Simulation summary

Sn_Hf–Ca_Hf in m-hafnium oxide (charge -1, spin 1/2, about C1 symmetry, nucleus: Hf with 7 O at 1.98 to 2.32 Å, 2.09 Å from the atom with the most spin) was studied in r2SCAN on HSE06 geometries (remark: this charge is never the stable one; the isotropic part lacks core polarization), where its isotropic hyperfine coupling constant of ¹⁷⁷Hf equals -20.7 MHz and its ¹⁷⁷Hf anisotropic hyperfine parameter b (A∥ = a + 2b) equals 0.98 MHz.